Calculated properties

| crystal | case | method | remark | lower-bound value of the transition structure's imaginary frequency [cm-1] |
|---|---|---|---|---|
| α-cristobalite SiO2(101) with 4.9 Cl per nm² | etch step (*O)2SiCl2 + HCl(g) + H2O(g) → (*O)SiCl3 + *OH + H2O(g) (HCl breaking the Si-O back bond, with H2O as the proton's relay; once the site has reacted with 1 HCl), 1.63 nm² cell | r2SCAN+rVV10 | so low a frequency is only rough | 94 |